Computed values

Q: What does r2SCAN meta-GGA give for LiEu2Ir (Fm-3m)?
A: The formation energy per atom is -0.3 eV/atom.

Task: estimate the r2SCAN meta-GGA result for sulvanite Cu3NbSe4 (No. 215).
Answer: calculated density 5.48 g cm⁻³, ΔE vs. competing phases -94 meV atom⁻¹ and cohesive energy per atom 4.14 eV/atom

Task: estimate the r2SCAN+U result for Na2FeTeO6 (No. 5) (remark: the magnetic order is undecided).
Answer: magnetic moment per atom 0.4 Bohr magnetons per atom

Task: estimate the DFT (PBE) result for huntite-type TbAl3(BO3)4 (remark: 4f moments left out).
Answer: magnetic moment per atom 0.0 Bohr magnetons per atom

Q: What does DFT (PBE) give for NpOs2Si2 (No. 139)?
A: The calculated density is 13.29 g cm⁻³, the ΔE vs. competing phases is -80 meV atom⁻¹, the cohesive energy per atom is 6.66 eV/atom and the total DOS at the Fermi energy is 0.89 per eV per atom.

Task: estimate the DFT (PBE) result for LiY2SbO6 (No. 14).
Answer: formation energy per atom -2.6 eV/atom

Q: What does r2SCAN meta-GGA give for NaAlSe2 (No. 140)?
A: The calculated density is 3.73 g cm⁻³, the ΔE vs. competing phases is 21 meV atom⁻¹ and the cohesive energy per atom is 3.64 eV/atom.

Q: What does HSE06 hybrid DFT give for RbLaTiO4 (No. 129)?
A: The formation energy per atom is -3.1 eV/atom.

Q: What does r2SCAN meta-GGA give for NaHP2O6 (No. 5)?
A: The cell volume per atom is 13 Å³/atom.

Q: What does r2SCAN meta-GGA give for inverse spinel Zn2SnO4 (Imma)?
A: The cell volume per atom is 12 Å³/atom.

Q: What does r2SCAN meta-GGA give for AlNbN2 (No. 194)?
A: The formation energy per atom is -1.4 eV/atom.

Q: What does DFT (PBE) give for LuReO2N2 (Cmcm)?
A: The cell volume per atom is 16 Å³/atom.